DFT results

[HSE06] BaRh3B2 in P6/mmm, -1% biaxial strain in the (0001) plane: lowest ω_opt(Γ) (< 0 if imaginary) = 89.26 1/cm